Computed values

the intermediate in the aqueous cleavage of the Si-Br bond of Si(SiH3)3-Br (a cluster model of silicon after a halogen's etch) by NH3 (3 further explicit waters, etchant at 1 mol/L, associative path; at this point: adduct) was studied in ωB97M-V/SMD//B3LYP-D4, where its Si-Br Wiberg bond order (bond to the leaving group) equals 0.20, its intrinsic atomic orbital partial charge on the central silicon atom equals 0.27 e, its IAO-derived partial atomic charge on the Br being displaced equals -0.68 e and its Si-N Wiberg bond order (new bond) equals 0.56.
Within HSE06 (partly with r²SCAN force constants) + T-matrix and Boltzmann transport, aluminum-site zinc (Zn_Al) in aluminum nitride (1E20 defects/cc, defect charge -1, free-carrier scattering off) (remark: the same calculation in r2SCAN missed its lab check on dopants that give free carriers; the defect's scattering is probably a little low) is found to have a mean defect-induced phonon scattering rate at 2 THz of 0.45 ns⁻¹, a mean defect-induced phonon scattering rate at 3 THz of 4.3 ns⁻¹, a mean defect-induced phonon scattering rate at 4 THz of 48 ns⁻¹, a mean defect-induced phonon scattering rate at 6 THz of 120 ns⁻¹, a mean defect-induced phonon scattering rate at 8 THz of 75 ns⁻¹ and a mean defect-induced phonon scattering rate at 12 THz of 94 ns⁻¹.
the reaction RhCp(CO)2* + O* → Rh(cyclo[CCHCHCHCH])(CO)2* + OH* on Rh(111) was studied in harmonic transition-state theory on rev-vdW-DF2 (remark: this method missed its lab check on barriers; a ligand is bound by another atom than usual), where its log₁₀(k_−1/s⁻¹), reverse step, per site with θ = 1 for each reacting adsorbate, T = 300 °C equals 0.0.
Within ωB97M-V/C-PCM//B3LYP-D4, the aqueous cleavage of the Si-C bond of Si(CH3)3-CH3 (a cluster model of a low-k organosilicate) by HF (3 further explicit waters, etchant at 1 mol/L, direct path with no adduct) (remark: this method missed its lab check; the change with temperature is unreliable) is found to have a base-10 logarithm of the per-bond Eyring rate in s⁻¹ at 80 °C and an etchant concentration of 1 mol L⁻¹ of -14.5.
Within CCSD(T)//PBE0-D3(BJ), the gas-phase reaction Mo(OMe)5 → MoH(OMe)4 + HCHO (remark: not checked against measurements) is found to have a ΔrH(298 K) of 191.9 kJ mol⁻¹.
Within HSE06 hybrid DFT, the vacancy–hydrogen complex (Va_O–H_i) in hafnium silicate [I4_1/amd, no. 141] (ground-state configuration in each charge state) (remark: not checked against measurements) is found to have a double acceptor level (−2/−1) above E_v of 6.02 eV, a pressure coefficient of the energy separation from the VBM up to the (-1/-2) level of 23 meV/GPa and a pressure dependence of the (-1/-2) level depth below E_C, d(E_C − E_T)/dP of 2 meV/GPa.
a pair of neutral C and As atoms in vacuum (head-on impact, CM-frame energies, lowest electronic state obtained) was studied in scalar-relativistic MP2 (remark: not checked against measurements), where its r_min(E = 1 eV) equals 1.309 Å, its r_min(E = 3 eV) equals 1.264 Å, its r_min(E = 10 eV) equals 1.160 Å, its r_min(E = 30 eV) equals 1.003 Å, its r_min(E = 100 eV) equals 0.769 Å and its r_min(E = 300 eV) equals 0.555 Å.
Within r2SCAN meta-GGA, an O atom (neighbours In at 2.06 Å (which has 5 O), In at 2.08 Å (5 O), In at 2.11 Å (5 O); 2.65 Å from the defect) at interstitial H (charge 0; as H on metal; nearest metals In at 2.1 Å, In at 2.7 Å, In at 2.8 Å, Zn at 3.0 Å and In at 3.4 Å) in low-density amorphous InGaZnO4 (5.53 g/cm³) (remark: a learned potential made the glass; this form is never the stable one in HSE06) is found to have a l = 0 component of the spin population in the atom's PAW augmentation sphere of 0.001 electrons and a p-orbital spin population in the atom's PAW sphere of 0.022 electrons.
Within HSE06 (relaxed in HSE06), amorphous indium gallium zinc oxide (In:Ga:Zn = 2:1:3 in atomic ratio) with interstitial oxygen (at a site where it rests at charge 0 as a peroxide ion, with O bonded to Zn at 2.01 Å, Zn at 2.01 Å, Zn at 2.05 Å, and O bonded to Zn at 1.92 Å, In at 2.20 Å) (remark: a learned potential made the glass; not checked against measurements, and a related check on crystals missed; one site in one model) is found to have a correlation energy U of -0.73 eV.
Within ωB97M-V//ωB97X-D3(BJ), gaseous CoCp(C2H4)2 (name: (cyclopentadienyl)bis(ethylene)cobalt) is found to have a weight of Co-centered 3d orbitals in the vertical-ionization hole orbital of 93 %, a weight of C-centered 2p orbitals in the vertical-ionization hole orbital of 4 % and an RMS radius of the vertically ionized orbital of 0.9 Å.
Scandium replacing platinum at the intrinsic stacking fault on the (111) plane in platinum [Fm-3m, no. 225] was studied in r2SCAN meta-GGA (remark: this method missed its lab check), where its Δγ per 1% of sites (dilute random solution estimate) equals -9.8 mJ/m².
An O atom (bonded to 2 In and 2 Ga; 3.23 Å from the defect) at interstitial H (charge -1; as H on metal; nearest metals In at 1.8 Å, In at 2.0 Å, Ga at 2.8 Å, In at 3.0 Å and In at 3.6 Å) in amorphous In-Ga mixed oxide with a molar In-to-Ga ratio of 1:2 was studied in r2SCAN meta-GGA (remark: not checked against measurements; a learned potential made the glass; usually not the lowest form at this charge; includes a lasting rearrangement of the glass; without the cell's charged background, about 0.2 eV higher per unit of positive charge; with the core hole its sign may differ), where its initial-state O 1s core-level binding energy shift relative to the O average in the defect-free film equals 0.28 eV and its initial-state contribution to the O 1s binding energy shift, referenced to the same atom with no defect present equals -0.37 eV.
Within r²SCAN+rVV10 with PBEsol's Born charges and ε∞, B1 MgO with 2 substitutional Be on the Mg sublattice per 16-formula-unit supercell (one quasi-random cell, (111) film clamped to the lattice of VN, space group P1, pseudocubic axes a ≤ b ≤ c, single domain at 0 K and fixed strain) (remark: this method missed its lab check; r2SCAN+rVV10 misses the rise in permittivity seen in real (Be,Mg)O films) is found to have a smallest principal component of the static permittivity tensor of 8.83, a middle eigenvalue of the static dielectric tensor of 9.69 and a largest principal zero-frequency dielectric constant of 9.97.
The reaction NH3(g) + H* → NH2* + H2(g) (exchange with a surface group; the molecule's H atom bonds to the surface group's H atom, and the rest of the molecule stays on the surface) at a surface Ga atom on H/GaN(0001) (three-quarters of the surface atoms H-terminated, A = 1.05 nm² per cell) was studied in rev-vdW-DF2//r²SCAN+rVV10 (remark: not checked against measurements), where its adsorption energy before reaction (negative if bound) equals -1.78 eV, its reaction energy from separated reactants to separated products equals -0.42 eV, its E_rxn with the gaseous product still adsorbed, relative to the separated reactants equals -0.58 eV and its E_des of the gaseous product equals 0.16 eV.
Within rev-vdW-DF2, the band of the Hf-Cl stretch of Cl bonded to Hf (one mode per cell) at the reacting site after the step O-HfCl3* + NH3 → O-HfCl2(NH2)* + HCl (earlier: HfCl4 binds at O-H and loses Cl as HCl) on (101) surface of α-cristobalite SiO2 with 4.9 Q³ silanols/nm² (cell covering 1.6 square nanometres) (remark: the product may have lower forms) is found to have a mean length of the bonds involved in the stretch of 2.337 Å.
the gas-phase reaction TiCp(OiPr)3 → TiCp(OH)(OiPr)2 + propene was studied in ωB97M(2)//PBE0-D3(BJ) (remark: not checked against measurements), where its Δ‡H at 298 K (one step) equals 240.9 kJ mol⁻¹.
Within r2SCAN meta-GGA, AlN (wurtzite), Mg content 16.7% and Si content 16.7% of cation sites ((0001) layer biaxially strained by -3%, one Al32Mg8Si8N48 quasirandom cell, no configurational averaging) (remark: the same calculation in r2SCAN+rVV10 missed its lab check) is found to have an ion-clamped dielectric constant perpendicular to c of 4.16 and a high-frequency dielectric constant parallel to the c axis of 4.42.
Within r²SCAN+rVV10, a single Co atom on free-standing graphene with a V_C monovacancy, 6% biaxial tensile strain (adsorbed state, 71-atom supercell of the sheet) is found to have a work function on the side with the atom of 4.60 eV.
Within HSE06 + Boltzmann transport with a constant mean free path, C15b MgCu4Sn (r2SCAN-optimized geometry) (remark: the same calculation in r2SCAN missed its lab check; the mean Hall coefficient's sign depends on the scattering that is assumed) is found to have an ordinary Hall effect (OHE) coefficient at 295 K (weak field, negative for electrons) of 4.09 ×10⁻¹⁰ m³/C.
Within RPBE, nickel-site palladium (Pd_Ni) in CaF2-type nickel disilicide (remark: not checked against measurements) is found to have a diagonal component of the isotropic elastic dipole tensor, P_11 = P_22 = P_33 (positive for lattice expansion) of 7.7 eV.
Within r²SCAN+rVV10 + transition-state theory with a kT/h prefactor, vacant O site near the boundary between non-crystalline HfO2 and non-crystalline InGaZn4O7 (1.8 Å into the amorphous InGaZn4O7 from interface 1, total charge 0, reaction: the O vacancy + H2 → 2 H on its cations) (remark: one path at one site in one model; more than one step, with one saddle converged; not checked against measurements) is found to have a log10(k_reverse [s⁻¹]) at 125 °C, incl. ZPE of -1.2 and a log10(k_reverse [s⁻¹]) at 400 °C, incl. ZPE of 4.8.
Substitutional nitrogen (N_Ge) in germanium (spin-polarized, total moment 1 μB at charge state 0 and 0 μB at charge state -1, not the lowest-energy structure but a metastable one at charge state 0) was studied in HSE06 hybrid DFT (remark: from an extrapolated curve; such values missed their lab check), where its reorganization energy in charge state 0, from the optimized geometry of charge state -1 equals 0.38 eV and its HR factor, q = 0, starting at the q = -1 geometry equals 24.
An O atom (bonded to 1 Ga and 3 Zn at 1.91 to 2.04 Å) in amorphous Ga-Zn mixed oxide with a molar Ga-to-Zn ratio of 1:2 (undefected host, quenched structure no. 1) was studied in r2SCAN meta-GGA (remark: such values missed their lab check; a learned potential made the glass), where its ¹⁷O quadrupole coupling C_Q (eQV_zz/h) equals 1.79 MHz and its quadrupolar asymmetry equals 0.81.
Within r²SCAN on HSE06 geometries, a vacant phosphorus site (Va_P) in indium phosphide (charge 0, spin 1/2, about D2d symmetry, nucleus: In with 4 P at 2.56 to 2.57 Å, 4.33 Å from the atom with the most spin, mean of 8 alike) (remark: this charge is never the stable one; a mean over unlike nuclei or directions) is found to have a N↑ − N↓ in the atom's Voronoi cell of 0.009 electrons.